First-principles data

A C atom (bonded to 3 H and N; C-N 1.49 Å) of intact adsorbed Hf(NEtMe)4 on amorphous SiO2 with 4.1 F atoms/nm² (coverage 0.69 × 10¹⁴ cm⁻²) was studied in PBEsol ΔSCF on r2SCAN+rVV10 geometries (remark: not checked against measurements; one small patch, and a learned potential made the glass; the surface is metastable, as it has a lower form), where its core-level C 1s binding-energy shift relative to C bonded to 3 H and N in gaseous Hf(NEtMe)4, a mean over 4 such atoms equals 0.68 eV. Within PBEsol ΔSCF on r2SCAN+rVV10 geometries, a C atom (in C16H40N4Ta; bonded to 2 H, N and C; one of 6 alike) of reacted Ta(NtBu)(NEt2)3 (turned into C16H40N4Ta (with H from the slab, on O)) on hydroxylated (-111) face of monoclinic-phase HfO2 bearing 2.3 terminal and 2.3 bridging OH groups per square nanometer (coverage 0.57 × 10¹⁴ cm⁻²) (remark: not checked against measurements; other products may be lower) is found to have a core-level C 1s binding-energy shift (relative to C bonded to 2 H, N and C in gaseous Ta(NtBu)(NEt2)3, a mean over 6 such atoms) of -0.51 eV.